Simulation summary

formula & symmetry & method & median optical transition energy [eV] \\
\hline
Mg5CdO6 & P-6m2 & TASK & 12.55 \\